Calculated properties

[r²SCAN] Sr3AgSi2 in Pnma, #62: intraband plasma frequency = 1.82 eV, root-mean-square Fermi velocity = 2.33 ×10⁵ m/s, ρ·λ = 38.5 ×10⁻¹⁶ Ω m², minimum plasma energy ħω_p = 0.90 eV, maximum plasma frequency = 2.88 eV, electrical resistivity times electron mean free path (ρ·λ) for transport along the best axis = 17.3 ×10⁻¹⁶ Ω m²
[r2SCAN+rVV10 shifted to the HSE06 gap] Na2CdPaSe4 in P2/m, #10: n (λ = 589 nm, E nearly ⊥ ab) = 2.35, refractive index at 589 nm in a direction 9° from the a axis = 2.53, b-axis refractive index at 589 nm = 2.55
[r²SCAN] Sc5Ru4Zn in P4/mmm, #123: mean Sc Bader volume = 10.4 Å3, mean Ru Bader volume = 23.3 Å3, mean Zn Bader volume = 22.5 Å3
[r²SCAN] SrTiPd2 in P4/mmm: magnitude of the Ti quadrupole coupling constant = 13.7 MHz, max. NQR freq. (Ti) = 2.93 MHz, EFG tensor eigenvalue Vzz for Pd = -6.40 ×10²¹ V/m², (Vxx − Vyy)/Vzz at the Pd site = 0.00, magnitude of the Pd quadrupole coupling constant = 102 MHz, max. NQR freq. (Pd) = 30.6 MHz
[r²SCAN] LaMgCu in Pmma, #51: average volume per atom = 24.2 Å³ per atom
[r2SCAN+rVV10] BiIn2Se4I in Pnma, #62: magnitude of the I quadrupole coupling constant = 913 MHz, max. NQR freq. (I) = 270 MHz
[r²SCAN] BaCrOsO6 in P312, #149: occupation n_5p per Ba atom = 5.9, mean energy of the filled barium 5p states measured from the valence band edge = -11.81 eV, occupation n_3d per Cr atom = 4.0, mean energy of the filled chromium 3d states measured from the valence band edge = -2.94 eV, occupation n_5d per Os atom = 4.9, mean energy of the filled osmium 5d states measured from the valence band edge = -5.95 eV
[r2SCAN+rVV10] K3SmHo2Te6 in C2/m, #12: splitting of the top two valence bands = 0.00 eV
[r²SCAN] MgHfZr6 in P4/mmm, #123: resistivity–mean free path product along the worst axis = 22.1 ×10⁻¹⁶ Ω m²
[r²SCAN] Y3CoGa3Ge2 in P-62m, #189: occupation n_4d per Y atom = 2.2, yttrium 4d band centre (filled states only, Fermi level at zero) = -2.80 eV, occupation n_3d per Co atom = 7.9, cobalt 3d band centre (filled states only, Fermi level at zero) = -1.86 eV, occupation n_4s per Ga atom = 1.1, gallium 4s band centre (filled states only, Fermi level at zero) = -7.00 eV
[r²SCAN] Ca2BiO2(AsO4) in Cmc2_1, #36: magnitude of the Bi quadrupole coupling constant = 334 MHz, max. NQR freq. (Bi) = 55.3 MHz, EFG tensor eigenvalue Vzz for As = 1.35 ×10²¹ V/m², (Vxx − Vyy)/Vzz at the As site = 0.33, magnitude of the As quadrupole coupling constant = 10.2 MHz, max. NQR freq. (As) = 5.18 MHz
[HSE] Ba2Gd2Si4O13 in C2/c, #15: calculated lowest direct bandgap = 6.65 eV